Simulation summary

PBEsol ΔSCF on r²SCAN+rVV10 geometries gives an F atom (in F2Si; bonded to Si; one of 2 alike) of reacted SiF2 (inserted into a surface Si-O bond) on amorphous SiO2 with 4.1 OH groups/nm² (coverage 0.69 per nm²) (remark: its lab check passed, but had no case like this; one small patch, and a learned potential made the glass; the surface is metastable, as it has a lower form; other products may be lower) a F 1s core-electron binding energy (CEBE) from the adsorbate-free substrate's vacuum level on a scale anchored to one measured line of 692.27 eV.
PBEsol ΔSCF on r²SCAN+rVV10 geometries gives an F atom (bonded to Al of the surface) of intact adsorbed SF4 on amorphous Al2O3 with 7.2 OH groups/nm² (coverage 0.90 per nm²) (remark: its lab check passed, but had no case like this; one small patch, and a learned potential made the glass; the surface is metastable, as it has a lower form; partly dissociated, with a bond stretched by over 18%; at best metastable, as a reacted form is lower) a F 1s core-electron binding energy (CEBE) from the adsorbate-free substrate's vacuum level on a scale anchored to one measured line of 690.60 eV.
PBEsol ΔSCF on r²SCAN+rVV10 geometries gives a surface F atom (bonded to Hf, and to Hf of the adsorbate; 0.5 Å below the adsorbate-free surface's top heavy atom; one of 3 alike) beside reacted HfI4 (split into HfI3 (on F) and I (on Hf)) on F-terminated m-HfO2(-111) (18.3 F nm⁻²) (coverage 0.76 per nm²) (remark: its lab check passed, but had no case like this; the surface is metastable, as it has a lower form; other products may be lower) a F 1s core-electron binding energy (CEBE) from the adsorbate-free substrate's vacuum level on a scale anchored to one measured line of 691.79 eV.